Formula  Case  Functional  Remark  N 1s BE (vs. E<sub>vac</sub> of the adsorbate-free surface, one-point calibration to experiment) [eV]  N 1s chemical shift referenced to the substrate's own N 1s line [eV]  N 1s BE shift from the substrate line (initial-state part only) [eV]  Core-hole screening contribution to the N 1s BE shift relative to the substrate signal [eV]
β-Si<sub>3</sub>N<sub>4</sub> (0001) with surface densities of 6.0 nm⁻² for NH<sub>2</sub> and 6.0 nm⁻² for NH  surface N atom (bonded to H and Si, and to Si of the adsorbate; donating an H bond to N; level with the adsorbate-free surface's top heavy atom) beside the adsorbed product of the step N-H* + Si2H6 → N-SiH3* + SiH4, coverage 0.67 per nm²  r²SCAN ΔSCF on r²SCAN+rVV10 geometries  its lab check passed, but had no case like this; the product may have lower forms  401.54  1.12  0.59  0.53